{"formula": "amorphous In-Zn oxide (In:Zn = 5:1)", "case": "O atom (neighbours In at 2.15 Å (which has 5 O), In at 2.24 Å (6 O), In at 2.37 Å (4 O), In at 2.45 Å (6 O); 3.46 Å from the defect) at an O vacancy holding one H (charge -1; as H on metal; the missing O was bonded to 3 In; nearest metals In at 1.7 Å, In at 1.9 Å, In at 2.3 Å, Zn at 3.0 Å and In at 3.8 Å)", "xc": "LAK on r2SCAN geometries", "remark": "such values missed their lab check; a learned potential made the glass; it may ionize in a larger cell; metals trap two of the electrons, and in HSE06 such forms are almost never as stable as charge +1", "¹⁷O NMR quadrupolar coupling parameter C_Q [MHz]": -2.97, "electric field gradient asymmetry parameter": 0.49}
{"formula": "the reaction Co(PF3)4* → Co(PF3)3* + PF3* on Co(0001)", "xc": "RPBE//rev-vdW-DF2", "remark": "this method puts whole depositions too far uphill; a bond is so stretched that an adsorbate may be little more than its pieces; a ligand is bound by another atom than usual", "surface reaction energy ΔE, each adsorbate in its own cell [eV]": -1.85}
{"formula": "gaseous GeMe3(dmp)", "case": "name: (3-dimethylaminopropyl)trimethylgermane", "xc": "ωB97M-V//ωB97X-D3(BJ)", "E(cation, rearranged minimum) − E(cation, neutral geometry) [eV]": -0.96}
{"formula": "the reaction Ru(C2H5)Cp(CO)2* → Ru(cyclo[CCHCHCHCH])(C2H5)(CO)2* + H* on Ru(10-15) precovered with 4.1 C2H5 per nm²", "case": "1.69 nm² cell", "xc": "RPBE//rev-vdW-DF2", "remark": "the barrier may be far too high, as the path may not begin at the reactant's lowest pose; any barrier to entering the layer is left out", "transition-state energy referenced to the vapour-phase reactant [eV]": 2.59}
{"formula": "the gas-phase abstraction IrH(PF3)4 + CH3 → Ir(PF3)4 + CH4", "xc": "ωB97X-D3(BJ)", "Hirshfeld charge of Ir in the first product [e]": -0.24, "d(C–H) of the new bond in the second product [angstrom]": 1.10, "second-product Mayer bond order for the newly created C–H bond": 1.00, "Hirshfeld partial charge q(C) in the second product [e]": -0.17}
{"formula": "wurtzite gallium(III) nitride", "case": "substitutional P on the N site complexed with substitutional P on the N site, charge +1, spin 1/2, about Cs symmetry, nucleus: Ga with 4 N at 1.94 to 1.96 Å, 3.3 Å from the atom with the most spin, mean of 2 alike", "xc": "DD-PBE0 on HSE06 geometries", "remark": "this charge is never the stable one; the isotropic part lacks core polarization", "gallium-69 contact hyperfine constant [MHz]": -8.76, "⁶⁹Ga anisotropic hyperfine parameter b (A∥ = a + 2b) [MHz]": 0.97}
{"formula": "Si(100)-(2×1) bearing one H on each dimer atom, 3.4 per nm² of these then exchanged for F", "case": "one impact of a neutral 25 eV Ar atom, straight down the normal, aimed 1.44 Å off the F atom sitting 1.5 Å above the top and 1.75 Å off the Si atom at the top, slab at 0 K, at the point of strongest force on the projectile", "xc": "r2SCAN meta-GGA", "remark": "not checked against measurements; one trajectory, not a mean", "potential energy relative to the slab at rest and the projectile at infinity [eV]": 8.77}
{"formula": "reaction Ru(acac)2* → Ru(acac)* + acac* on Al-terminated RuAl(100) precovered with 7.4 Al per nm²", "case": "1.61 nm² cell, acac: acetylacetonate", "xc": "r2SCAN+rVV10//rev-vdW-DF2", "remark": "the same calculation in rev-vdW-DF2 missed its lab check on clean surfaces' barriers", "reaction barrier measured from the adsorbed reactant [eV]": 0.45}
{"formula": "sinoite (disilicon dinitride oxide)", "case": "substitutional Ti on the Si site, total magnetization (μB): 1 for q = -1, 2 for q = -2", "xc": "HSE06 hybrid DFT", "remark": "one charge is never the lowest (negative U); such values missed their lab check", "free-to-bound emission linewidth at 0 K (hole capture in charge state -2) [eV]": 0.59}
{"formula": "amorphous In-Ga mixed oxide with a molar In-to-Ga ratio of 1:2", "case": "O atom (of a hydroxyl; neighbours Ga at 2.09 Å (which has 5 O), In at 2.23 Å (5 O), In at 2.35 Å (6 O); H at 1.007 Å; 1.01 Å from the defect) at interstitial H (charge +1; as a hydroxyl; nearest metals Ga at 2.3 Å, In at 2.4 Å, In at 2.6 Å, Ga at 2.7 Å and In at 2.9 Å), broadening of 1 eV, energy axis shifted so the ZnO peak matches experiment", "xc": "r2SCAN with a full core hole", "remark": "not checked against measurements; a learned potential made the glass", "absolute height of the 1st of 3 peaks in the oxygen K-edge absorption spectrum [Mb]": 0.80, "O K-edge absorption cross section at the 2nd of 3 peaks [Mb]": 0.78, "O K-edge absorption cross section at the 3rd of 3 peaks [Mb]": 1.28}
{"formula": "layered hexagonal AlN with Hf donors on 6.25% of the cation sublattice and compensating metal-site vacancies on 2.08% of it, flat layers imposed", "case": "lattice-matched in plane to wurtzite (0001), biaxially strained by +1%, one SQS supercell (Al44Hf3N48)", "xc": "r2SCAN meta-GGA", "remark": "not checked against measurements", "unit-cell dimension a [angstrom]": 3.174, "c lattice parameter [angstrom]": 4.442}
{"formula": "carbon", "sg": "Fd-3m", "case": "Mn substitutional, charge +1, spin 1, about C3v symmetry, nucleus: Mn with 12 C at 1.77 to 2.56 Å, part of the defect and with the most spin", "xc": "DD-PBE0 on HSE06 geometries", "atomic spin population (Voronoi partitioning) [electrons]": 2.147}
{"formula": "unpassivated clean GaSb(110) surface", "case": "reaction GeH4(g) → GeH3* + H* (dissociative adsorption; GeH3 goes to the Ga atom and H to the Sb atom) at two bonded surface atoms (bare Ga and bare Sb), 1.58 nm² supercell", "xc": "transition-state theory on ωB97M-V//r2SCAN+rVV10", "remark": "r2SCAN+rVV10 missed its lab check on barriers", "log10 r (r in s⁻¹ per free site), from the gas phase at 1 Torr and 400 °C": -3.5, "log10 r (r in s⁻¹ per free site), from the gas phase at 1 Torr and 550 °C": -2.2, "log10 r (r in s⁻¹ per free site), from the gas phase at 1 Torr and 700 °C": -1.2, "log10 k_ads→TS (k in s⁻¹) at 400 °C": 3.2, "log10 k_ads→TS (k in s⁻¹) at 550 °C": 4.9, "log10 k_ads→TS (k in s⁻¹) at 700 °C": 6.1}
{"formula": "N2H4(a) → NH2NH(a) + H(a) on the Pt(111) facet", "xc": "harmonic transition-state theory on RPBE//rev-vdW-DF2", "200 °C forward rate constant, log10(k/s⁻¹)": 2.3, "300 °C forward rate constant, log10(k/s⁻¹)": 3.9, "400 °C forward rate constant, log10(k/s⁻¹)": 5.1, "log10 of the reverse rate constant in s⁻¹ at 300 °C, per site at unit coverages": 7.3, "log10 of the reactive sticking coefficient at 300 °C": -6.4}
{"formula": "4H-SiC", "sg": "P63mc", "case": "Mg on Si's site next to Sc on Si's site, 4H polytype, charge 0, spin 3/2, on the hexagonal site of Si and the quasi-cubic site of Si, about Cs symmetry, nucleus: Mg with 4 C at 2.08 to 2.12 Å, part of the defect, 2.08 Å from the atom with the most spin", "xc": "DD-PBE0 on HSE06 geometries", "remark": "the ground state is unsure; the isotropic part lacks core polarization", "²⁵Mg Fermi contact term a_iso [MHz]": 7.09, "anisotropic ²⁵Mg hyperfine coupling constant b (A∥ = a + 2b) [MHz]": 0.73}
{"formula": "H3PO4-promoted hydrolytic cleavage of the SiF2-NH bond (Si–N) in cyclic SiF2NH(SiH2NH)3 (a cluster model for silicon nitride) in water", "case": "3 extra explicit H2O, [etchant] = 1 M, associative alternative to the lowest pathway found", "xc": "r2SCAN-D4/SMD//B3LYP-D4", "remark": "this method missed its lab check; ωB97M-V's Si-N barriers are far below those from measured etch rates", "activation free energy at 25 °C (largest rise from the reactants or any earlier minimum) [kJ mol⁻¹]": 43.0}